Crystal  Symmetry  Case  Method  Bader charge of the Pd atom in charge state +1 [e]  Bader charge of the Pd atom in charge state 0 [e]  Bader charge of the Pd atom in charge state -2 [e]
ordered In0.5Al0.5P  P-4m2, no. 115  Pd at the In position (Pd_In)  r2SCAN  0.01  0.01  -0.09